{"compound": "the reactant complex of the gas-phase ligand exchange SiCl2(CH3)2 + Al(CH3)3 → SiCl(CH3)3 + Al(CH3)2Cl", "system": "singlet", "method": "ωB97X-D3(BJ)", "r_Si–Cl (bond cleaved in the reaction) [Å]": 2.10, "Si-Cl MBO (bond broken on reaction)": 0.98, "r_Al–C (bond cleaved in the reaction) [Å]": 1.97, "Al-C MBO (bond broken on reaction)": 1.03, "d(Si–C) for the bond formed by the reaction [Å]": 3.87, "silicon-carbon bond order from Mayer analysis for the bond that the reaction forms": 0.00}